According to r2SCAN+rVV10, K3TeCl in Pnma has a V/N of 38.1 Å³/atom.
At the revTPSS level, intermetallic La<sub>2</sub>Rh<sub>3</sub>Ga in R-3m shows a V/N of 18.6 Å³/atom.